First-principles data

With PET-OMAD-S (machine-learned potential), we obtain for Al2AsSb in #25 a compression modulus of 57 GPa.
Calculations on SrCaCu2Ga2 in #164 with DFT (PBEsol) yield a compression modulus of 53 GPa.
Calculations on Zr2PdSb3 in #115 (+3% isotropic strain within the (001) plane) with hybrid DFT (HSE06) yield a theoretical bandgap of 0.00 eV.
With CAM-B3LYP, we obtain for Cu4Hg2SiGeS8 in #6 (uniaxial strain ε = +1% along [100]) a theoretical bandgap of 4.27 eV.
With GAM, we obtain for HfTaAu in #129 a formation enthalpy of -0.17 eV atom⁻¹.
With MS1, we obtain for Mn2Ni3Ag in #123 a formation enthalpy of -0.09 eV atom⁻¹.
Calculations on Zr4GaSiC2 in #187 with hybrid DFT (HSE06) yield a formation enthalpy of -0.88 eV atom⁻¹.
With r2SCAN+rVV10, we obtain for Ag2Cu2TiTe4 in #121 ((001) biaxial strain, ε∥ = +1.5%, ε⊥ = 0) an energy relative to the unstrained structure of 3.793 meV/atom and an average of the two in-plane principal stresses (tension taken as positive) of 1.498 GPa.
Calculations on SnSi3 in #31 with DFT (r2SCAN) yield a formation enthalpy of 0.11 eV atom⁻¹.
Calculations on Mg3HfZrTiN6 in #5 with DFT (r2SCAN) yield a formation enthalpy of -1.59 eV atom⁻¹.
With DFT (PBEsol), we obtain for YAuCu in #107 a lowest optical phonon frequency at Γ (imaginary shown as negative) of 97.53 cm^-1, a phonon contribution to the basal-plane electrical resistivity at room temperature of 14.71 μΩ cm, a phonon-limited resistivity along the c axis at room temperature of 14.86 μΩ cm, an electron-phonon coupling parameter of 0.272 and an average distance an electron travels between collisions at room temperature of 10.51 nm.
Calculations on Ga3BNP3 in #38 with PET-OMAD-S (machine-learned potential) yield a Debye temperature from elastic constants of 524.4 K.
With r2SCAN+D3(BJ), we obtain for Cs2P2S5O in #44 (remark: doubtful: it includes the strain energy of another functional's geometry) a formation energy referenced to the Immm phases of CsPS3 and CsPO3 of -1.186 meV/atom.
With DFT (r2SCAN), we obtain for ZrIr2Pd in #123 (same cell size and shape as ZrIr2Ni) a near-Fermi-level density of states (DOS, window half-width ≈ 0.2 eV) of 0.550 states/eV per atom, an average Fermi velocity of 5.595 10⁵ m/s, a direction-averaged Drude plasma frequency of 5.941 eV, a bare in-plane plasma frequency ωp,ab of 6.197 eV, a bare c-axis plasma frequency ωp,c of 5.393 eV and a product of resistivity and electron mean free path, averaged over directions of 9.047 10⁻¹⁶ Ω m².
Calculations on D022 TaAl3 in #139 (+1% isotropic strain within the (001) plane) with DFT (PBEsol) yield a near-Fermi-level density of states (DOS, window half-width ≈ 0.2 eV) of 0.172 states/eV per atom, an average Fermi velocity of 3.186 10⁵ m/s, an energy relative to the unstrained structure of 3.184 meV/atom and an average of the two in-plane principal stresses (tension taken as positive) of 3.214 GPa.
Calculations on Zr4CN2 in #119 with DFT (PBEsol) yield a formation enthalpy of -1.39 eV atom⁻¹.